Computed values

| formula | space group | theory | inverse range of the screening [Å⁻¹] |
|---|---|---|---|
| Cs2MgHgF6 | Fm-3m | a fit to the RPA's screening (on r2SCAN's bands) | 1.39 |
| Sr3P2N3 | #64 | a fit to the RPA's screening (on r2SCAN's bands) | 1.27 |
| defect chalcopyrite mercury thiogallate | - | a fit to the RPA's screening (on r2SCAN's bands) | 1.24 |
| ordered In0.5Ga0.5S | #186 | a fit to the RPA's screening (on r2SCAN's bands) | 1.22 |
| NaInSe2 | R-3m | a fit to the RPA's screening (on r2SCAN's bands) | 1.20 |
| Cs2KP | #216 | a fit to the RPA's screening (on r2SCAN's bands) | 1.12 |
| CsK2Au3Sb2 | #166 | a fit to the RPA's screening (on r2SCAN's bands) | 1.15 |
| CsCuO | #63 | a fit to the RPA's screening (on r2SCAN's bands) | 1.17 |
| MgH(BH4) | #169 | a fit to the RPA's screening (on r2SCAN's bands) | 1.13 |
| montroydite (HgO) | Pnma | a fit to the RPA's screening (on r2SCAN's bands) | 1.35 |
| Ra3As2S8 | #15 | a fit to the RPA's screening (on r2SCAN's bands) | 1.23 |
| Pb2P2Se6 | P21/c | a fit to the RPA's screening (on r2SCAN's bands) | 1.19 |
| tetragonal AIS | - | a fit to the RPA's screening (on r2SCAN's bands) | 1.23 |
| Cs2GeP2 | #72 | a fit to the RPA's screening (on r2SCAN's bands) | 1.13 |
| Na4HgP2 | #166 | a fit to the RPA's screening (on r2SCAN's bands) | 1.05 |
| Rb3SbBrCl5 | #1 | a fit to the RPA's screening (on r2SCAN's bands) | 1.18 |
| Na5Li(O2)3 | #189 | a fit to the RPA's screening (on r2SCAN's bands) | 1.34 |
| Sr2PI | R-3m | a fit to the RPA's screening (on r2SCAN's bands) | 1.16 |
| Cs2LiSbBr6 | #225 | a fit to the RPA's screening (on r2SCAN's bands) | 1.16 |
| cubic perovskite cesium lead trifluoride | - | a fit to the RPA's screening (on r2SCAN's bands) | 1.24 |
| Ca2ZnN2 | I4/mmm | a fit to the RPA's screening (on r2SCAN's bands) | 1.32 |
| CsSrTeCl | #129 | a fit to the RPA's screening (on r2SCAN's bands) | 1.16 |
| Cs3InCl6 | #14 | a fit to the RPA's screening (on r2SCAN's bands) | 1.22 |
| In2Te2Se | Imm2 | a fit to the RPA's screening (on r2SCAN's bands) | 1.13 |
| double perovskite Ba2LuNbO6 | - | a fit to the RPA's screening (on r2SCAN's bands) | 1.43 |
| tetragonal silver mercury iodide | - | a fit to the RPA's screening (on r2SCAN's bands) | 1.16 |
| NaInS2 | #166 | a fit to the RPA's screening (on r2SCAN's bands) | 1.24 |
| Tl2InBr3 | #38 | a fit to the RPA's screening (on r2SCAN's bands) | 1.14 |
| Na7Lu7Cd2O16 | #16 | a fit to the RPA's screening (on r2SCAN's bands) | 1.40 |
| ordered Sn0.25Si0.75S2 | #1 | a fit to the RPA's screening (on r2SCAN's bands) | 1.24 |
| Tl2GeS3 | #2 | a fit to the RPA's screening (on r2SCAN's bands) | 1.20 |
| ThTiO4 | #88 | a fit to the RPA's screening (on r2SCAN's bands) | 1.43 |